Simulation summary

KNa3H4 (Pm-3m); rev-vdW-DF2; density ρ 1.42 g/cc; formation energy ΔE_cp relative to the most competing phases 47 meV/atom
PaBiO4 (Pmmn); BEEF-vdW; density ρ 9.82 g/cc